First-principles data

DFT-LDA predicts that Mg4PbSi in P4/mmm has an energy of mixing from Mg2Pb and Mg2Si in the Fm-3m structure of 21.54 meV/atom.